First-principles data

## wurtzite GaN (P63mc), vacancy of Ga, charge 0, spin 3/2, about C3v symmetry, nucleus: Ga with 4 N at 1.92 to 1.95 Å, 1.92 Å from the atom with the most spin, mean of 3 alike
PBEsol on HSE06 geometries results
C_Q(⁶⁹Ga): -7.58 MHz
Voronoi atomic spin population ρ: 0.001 electrons

## HZO (Pc, No. 7), palladium hopping between interstitial positions, an ordered alloy, path: the lowest for long-range travel along one line, charge +2
PBEsol results
remark: a rival form or path lies close; not checked against measurements
lowest principal value of the migration dipole tensor, P_saddle − ⟨P_ground⟩ with the ground state averaged over its orientations (positive when it dilates the lattice): -9.8 eV
intermediate principal component of the activation elastic dipole, saddle point minus orientation-averaged ground state (positive if it expands the crystal): 5.9 eV
highest principal value of the activation elastic dipole tensor (saddle point minus orientation-averaged ground state, positive for expansion): 25.9 eV